DFT results

With rev-vdW-DF2, we obtain for BH₃(ads) on O-precovered Mo(110) with an O areal density of 10.7 × 10^14 cm⁻² (surface cell area 1.12 nm²) (remark: the layer has a lower arrangement that the search missed) a shortest bond from adsorbate B to surface Mo of 2.30 Å, a shortest bond from adsorbate H to surface Mo of 1.96 Å and a longest B-H bond length within the adsorbate of 1.26 Å.